With WC, we obtain for the (100) facet of TiSi (titanium monosilicide) (space group Cmmm, #65) (5.5 Å film) a surface energy of 1.89 J m-2.

Calculations on the (110) surface of TiCo2Al (space group P4/mmm) (8.3 Å film) with LDA (remark: doubtful: it includes the strain energy of another functional's geometry) yield a surface energy of 2.13 J m-2.

With r2SCAN, we obtain for the (010) facet of ZrTiO4 (zirconium titanate) (space group P21212, #18) (5.1 Å film) (remark: doubtful: it includes the strain energy of another functional's geometry) a surface energy of 1.18 J m-2.

With LDA, we obtain for the (010) facet of Y2Hf2O7 (yttrium hafnate) (space group C2/m, #12) (14.1 Å film) (remark: doubtful: it includes the strain energy of another functional's geometry) a surface energy of 1.53 J m-2.

Calculations on the Fe1 Ni1 (110) surface (space group P4/nmm, #129) (7.0 Å film) with PBE yield a surface energy of 2.30 J m-2.

Calculations on the fluorite-type platinum dialuminide (111) surface (space group Fm-3m, #225) (3.4 Å film) with PET-OMAD-S (machine-learned potential) yield a surface energy of 1.18 J m-2.

Calculations on the (100) surface of MnFe5 (space group P2/m) (9.6 Å film) with PET-OMat-S (machine-learned potential) yield a surface energy of 2.74 J m-2.

Calculations on the C2 Si1 Zr1 (11-20) surface (space group P63mc, #186) (8.2 Å film) with PET-MAD-S 1.6 (machine-learned potential) yield a surface energy of 1.08 J m-2.

Calculations on the hexagonal rhenium diboride (10-10) surface (space group P63/mmc, #194) (7.5 Å film) with MACE-MPA-0 (machine-learned potential) yield a surface energy of 2.59 J m-2.

Calculations on the (11-20) surface of wurtzite AlSb (space group P63mc) (13.1 Å film) with PET-MAD-S 1.6 (machine-learned potential) yield a surface energy of 0.60 J m-2.

Calculations on the Ge2 Pd2 Sr1 (100) surface (space group I4/mmm, #139) (4.4 Å film) with optB88-vdW (remark: doubtful: it includes the strain energy of another functional's geometry) yield a surface energy of 1.05 J m-2.

Calculations on the Pb2 S1 Se1 (11-20) surface (space group R-3m, #166) (8.6 Å film) with PBE yield a surface energy of 0.23 J m-2.

With PET-MAD-S 1.6 (machine-learned potential), we obtain for the Ca1 O6 Sr1 Ti2 (100) surface (space group I-42m, #121) (8.1 Å film) a surface energy of 1.20 J m-2.

Calculations on the Br1 K1 O4 (001) surface (space group I41/a, #88) (9.8 Å film) with PBEsol yield a surface energy of 0.11 J m-2.

Calculations on the hexagonal yttrium oxide (11-20) surface (space group P-3m1, #164) (7.3 Å film) with PBE yield a surface energy of 1.34 J m-2. In experiments on Y2O3 (cubic, Ia-3), the mean surface energy is 1.66 J/m² (surface enthalpy).

With PBEsol, we obtain for the (010) surface of Co4HfZrSi4 (space group C2/m) (3.7 Å film) a surface energy of 2.65 J m-2.

With PBE, we obtain for the Al2 Ga1 In2 P5 (11-20) surface (space group R3m, #160) (8.0 Å film) a surface energy of 0.66 J m-2.

Calculations on the Ba1 Ge1 Li2 S4 (100) surface (space group I-42m, #121) (6.7 Å film) with r²SCAN+D3(BJ) (remark: doubtful: it includes the strain energy of another functional's geometry) yield a surface energy of 0.59 J m-2.

Calculations on the (010) surface of Ge2NPO (space group Cc) (9.3 Å film) with AM05 (remark: doubtful: it includes the strain energy of another functional's geometry) yield a surface energy of 0.87 J m-2.

With PBEsol, we obtain for the Mo1 N4 Ta1 W2 (11-20) surface (space group P3m1, #156) (7.2 Å film) (remark: doubtful: it includes the strain energy of another functional's geometry) a surface energy of 2.98 J m-2.

With PET-OMat-S (machine-learned potential), we obtain for the Al1 Ga4 Sb5 (100) surface (space group Imm2, #44) (4.4 Å film) a surface energy of 0.39 J m-2.

With r²SCAN+rVV10, we obtain for the (001) surface of B20 NiSi (space group P213) (13.4 Å film) (remark: doubtful: it includes the strain energy of another functional's geometry) a surface energy of 1.15 J m-2.

With PBE, we obtain for the delafossite CuYO2 (11-20) surface (space group R-3m, #166) (5.3 Å film) a surface energy of 1.03 J m-2.

Calculations on the C14 Laves phase NbFe2 (10-10) surface (space group P63/mmc, #194) (4.1 Å film) with LDA (remark: doubtful: it includes the strain energy of another functional's geometry) yield a surface energy of 3.65 J m-2.

With MACE-MPA-0 (machine-learned potential), we obtain for the Mo1 N1 Ti1 (110) surface (space group I41md, #109) (4.4 Å film) a surface energy of 2.36 J m-2.

Calculations on the Pb3 Se1 Te2 (10-10) surface (space group P-3m1, #164) (7.8 Å film) with PET-OMat-S (machine-learned potential) yield a surface energy of 0.30 J m-2.

With PET-MAD-S 1.6 (machine-learned potential), we obtain for the (110) surface of HfSnS4 (space group Imma) (5.1 Å film) a surface energy of 0.48 J m-2.

With PBE, we obtain for the A-type scandium oxide (0001) surface (5.5 Å film) (remark: doubtful: it includes the strain energy of another functional's geometry) a surface energy of 0.31 J m-2.

Calculations on the (11-20) surface of ScCuS2 (space group P3m1) (3.7 Å film) with PBE (remark: doubtful: it includes the strain energy of another functional's geometry) yield a surface energy of 0.41 J m-2.

Calculations on the Co3 Fe2 (001) surface (space group I4/mmm, #139) (21.3 Å film) with PBEsol (remark: doubtful: it includes the strain energy of another functional's geometry) yield a surface energy of 2.76 J m-2.

Calculations on the (001) facet of Au (gold) (6.1 Å film) with PBEsol yield a surface energy of 1.20 J m-2. When Au (Fm-3m) is measured, the mean surface energy is 1.4 J/m² (solid-vapor).

Calculations on the Al1 As1 In1 P1 (11-20) surface (space group R3m, #160) (6.2 Å film) with MACE-MPA-0 (machine-learned potential) yield a surface energy of 0.54 J m-2.